Computed values

Within HSE06, the (Va_O + Al_Hf) complex in HfZrO₄ (space group Pc) (polar orthorhombic phase, Hf and Zr in alternate (001) planes, charge +2, spin 1/2, on the O site with 2 Hf and 2 Zr at a mean 2.19 Å, about C1 symmetry, nucleus: Hf with 7 O at 2.04 to 2.50 Å, 2.5 Å from the atom with the most spin) is found to have a spin density integrated over the atom's Voronoi cell of -0.005 electrons and a d contribution to the site's PAW-sphere spin magnetisation of -0.005 electrons.
Within PBEsol on HSE06 geometries, the (Va_Si + Va_O) complex in hafnon (HfSiO₄) (charge -1, spin 1/2, about C1 symmetry, nucleus: Hf with 8 O at 2.05 to 2.27 Å, 2.05 Å from the atom with the most spin) (remark: this charge is never the stable one) is found to have a spin density integrated over the atom's Voronoi cell of 0.000 electrons.
The (Oᵢ + N_C) complex in 4H-SiC (space group P6₃mc) (4H polytype, charge 0, spin 1/2, on the quasi-cubic site of C, about Cs symmetry, nucleus: C with 4 Si at 1.85 to 1.88 Å, 1.85 Å from the atom with the most spin, mean of 2 alike) was studied in r²SCAN on HSE06 geometries (remark: this charge is never the stable one), where its spin density integrated over the atom's Voronoi cell equals 0.039 electrons.
The (Pt_Si + Al_Si) complex in Si (charge 0, spin 1/2, about C1 symmetry, nucleus: Si with 4 Si at 2.35 to 2.36 Å, 3.78 Å from the atom with the most spin) was studied in DD-PBE0 on HSE06 geometries, where its spin density integrated over the atom's Voronoi cell equals 0.025 electrons.
The point defect Co_Hf in m-HfO₂ (charge +2, spin 3/2, about C1 symmetry, nucleus: Hf with 7 O at 2.02 to 2.30 Å, 3.85 Å from the atom with the most spin) was studied in HSE06 (remark: a lower, rearranged state exists; the ground state is unsure), where its spin density integrated over the atom's Voronoi cell equals -0.019 electrons, its s-orbital spin population in the atom's PAW sphere equals -0.001 electrons, its p-orbital spin population in the atom's PAW sphere equals -0.001 electrons and its d contribution to the site's PAW-sphere spin magnetisation equals -0.018 electrons.
A vacancy of O next to a vacancy of Zr in monoclinic ZrO2 (space group P21/c) (charge -3, spin 1/2, on the O site with 3 Zr at a mean 2.09 Å, about C1 symmetry, nucleus: Zr with 7 O at 2.06 to 2.28 Å, 3.39 Å from the atom with the most spin) was studied in DD-PBE0 on HSE06 geometries, where its spin density integrated over the atom's Voronoi cell equals 0.011 electrons.
The (Hᵢ + Hᵢ) complex in sinoite (Si₂N₂O) (charge +1, spin 1/2, about C1 symmetry, nucleus: Si with 1 O at 1.62 Å and 3 N at 1.72 to 1.73 Å, 2.72 Å from the atom with the most spin) was studied in HSE06 (remark: this charge is never the stable one), where its spin density integrated over the atom's Voronoi cell equals -0.002 electrons, its p-orbital spin population in the atom's PAW sphere equals -0.001 electrons and its d contribution to the site's PAW-sphere spin magnetisation equals -0.001 electrons.
The (Hᵢ + Va_Si) complex in zincblende SiGe (space group F4̄3m) (an ordered alloy, charge 0, spin 1/2, about Cs symmetry, nucleus: Si with 4 Ge at 2.40 to 2.41 Å, 6.08 Å from the atom with the most spin, mean of 2 alike) was studied in PBEsol on HSE06 geometries, where its spin density integrated over the atom's Voronoi cell equals 0.019 electrons.